hexagonal HfTaNb₄N₆ (space group P6̄m2, No. 187), bismuth-on-niobium substitution (site 1 of 2), x_Bi = 25% by optB88-vdW => average DOS within approximately ±0.4 eV of the Fermi level 0.273 states/eV per atom
CoPd2Ni (space group Cmmm), Pt substituting for Ni, 1 in 8 by PBEsol => average DOS within approximately ±0.4 eV of the Fermi level 1.342 states/eV per atom, spin polarisation of the electronic states near the Fermi level -65.31 %, net spin magnetisation per cell 26.26 Bohr magnetons, highest spin moment of any atom 1.995 Bohr magnetons